Calculated properties

r²SCAN with HSE06 band edges predicts that S vacancy in HgBeS2 in I-42d (in the growth that favours it most) (remark: further charges may be stable) has an E_form at the VBM (q = +2) of -0.64 eV, an E_form at the VBM (q = +1) of 0.82 eV, an E_form at the VBM (q = 0) of 1.32 eV, an E_form at the VBM (q = -1) of 3.87 eV and an E_form at the VBM (q = -2) of 6.27 eV. In the lab, TiB2 (P6/mmm) shows a formation enthalpy of -70 kcal/mol, or -1.01 eV/atom (hexagonal). r²SCAN predicts that AlB2-type TiB₂ in P6/mmm, #191 has an E_form of -1.1 eV/atom. DD-RSH-CAM predicts that the Sb_Se defect in YSbSe₃ in P2₁/m, #11 (site 2e at 0.42 0.25 0.34) has a (+/0) level relative to the valence band maximum of 0.05 eV, a donor ionization energy (+/0) of 1.41 eV, an acceptor ionization energy (0/−) of 0.48 eV and a (0/−) level's depth below the conduction band minimum of 0.97 eV. r²SCAN+rVV10 with HSE06 band edges gives interstitial Se in La4N2Se3 in C2/c a ZPL energy for hole capture by the +1 charge state of 1.23 eV and a lattice reorganization energy λ (h⁺ capture, initial q = +1) of 1.33 eV.